First-principles data

## AlB2-type HfB2 (P6/mmm), (10-11) surface
r2SCAN meta-GGA results
remark: on (10−11), C next to Hf, H to B and Hf
E_a(CH4* dissociation, r2SCAN): 0.92 eV
CH4 dissociation barrier starting from the gas-phase molecule at the r2SCAN level: 0.756 eV
r2SCAN energy of CH4 fragments coadsorbed on neighboring sites: -0.06 eV
transition-state (TS) energy for CH4 splitting at the r2SCAN level: 0.76 eV

## niobium monoselenide (P-6m2)
r²SCAN+rVV10 results
magnetic moment per atom: 0.00 Bohr magnetons per atom

## (010) Ga7WSi8O28 surface (P1)
r2SCAN meta-GGA results
remark: may be polar
specific surface energy: 1.13 J/m²

## La7BiTa8O8N16 (Fmm2), ISPIN = 1
HSE06 hybrid DFT results
ΔH_f: -1.90 eV/atom

## Li3TiV2O6 (C2/m)
r2SCAN meta-GGA results
ΔH_f: -2.67 eV/atom

## Re7Fe3 (P2_1)
r2SCAN meta-GGA results
mass density: 17.78 g/cm3
energy above the lowest-energy combination of other phases: 79 meV/atom
cohesive energy: 6.60 eV/atom
D(E_F): 0.79 per eV per atom

## geikielite (MgTiO3) (R-3)
a search for surface states (r²SCAN) results
remark: may differ on a face or cut of like energy
computed E_g(surface, semilocal): 3.67 eV

## Zr3Te (I-4)
r²SCAN+rVV10 results
magnetic moment per atom: 0.00 Bohr magnetons per atom

## Bi7Ga16CrS32 (I4)
r2SCAN meta-GGA results
bulk modulus B_0: 26 GPa

## YNi2Al3 (P6/mmm)
r2SCAN meta-GGA results
mass density: 5.07 g/cm3
cohesive energy: 4.70 eV/atom
D(E_F): 0.473 per eV per atom

## TaMn3 (P3m1)
r²SCAN+rVV10 results
bulk modulus B_0: 114 GPa

## (311) C15 HfW2 surface (Fd-3m)
r2SCAN meta-GGA results
work function Φ: 4.03 eV

## Sn5Se7 (C2/m)
r²SCAN+rVV10 results
ΔH_f: -0.43 eV/atom

## BiGa26N27 (Fm-3m)
r²SCANh results
magnetic moment per atom: 0.00 Bohr magnetons per atom

## HfTa2N (P4/nmm)
HSE06 hybrid DFT results
computed electronic band gap: 0.00 eV

## (221) Fe3Ir5 surface (Cmmm)
PET-MAD, on structures that it relaxed and DFT didn't results
remark: on (221), next to Fe and Ir
machine-learned force field (MLFF) energy of side-by-side H2 dissociation products at MLFF-optimized geometries: -1.29 eV

## EuZn5 (P6/mmm), (10-10) surface
RPBE results
remark: on the EuZn side of (10−10), N next to Eu, H to Eu and Zn
dissociative adsorption barrier of gas-phase NH3 (RPBE): 0.55 eV
DFT-RPBE NH3 dissociation barrier relative to the adsorbed molecule: 1.08 eV
RPBE transition-state energy for NH3 dissociation: 0.546 eV
RPBE dissociative adsorption energy of NH3 (adjacent fragments): -0.63 eV

## (0001) BaSb2B2O7 surface (R32)
band alignment in G0W0 (on r²SCAN's bands) results
IP (G0W0): 7.54 eV
G0W0 electron affinity: 3.08 eV
G0W0 driving force for photocatalytic hydrogen evolution at pH 7: 0.94 eV
G0W0 driving force for oxygen evolution at pH 7: 2.28 eV
min(HER margin, OER margin) at pH = 7 (G0W0, lowest-energy facet): 0.94 eV

## (001) Ti5Nb2Mo5 surface (C2/m)
r2SCAN meta-GGA results
specific surface energy: 2.58 J/m²

## Na2GeTeO6 (P-31c), (0001) surface
r2SCAN meta-GGA results
ionization potential: 5.19 eV

## (101) SrCaTi2O6 surface (Cmcm)
r2SCAN meta-GGA results
specific surface energy: 1.09 J/m²

## NaSr2 (I4/mmm)
RPBE results
remark: −2.11 eV on another face
OH adsorption energy (RPBE): -1.88 eV

## Ni4Sn3Si (P21/m), (001) surface, no spin
r2SCAN meta-GGA results
work function Φ: 4.41 eV

## vysotskite (palladium monosulfide) (P4_2/m), (121) face
r2SCAN meta-GGA results
remark: on (121), with the saddle 0.01 eV below the gas
H2O dissociation barrier starting from the gas-phase molecule at the r2SCAN level: 0.00 eV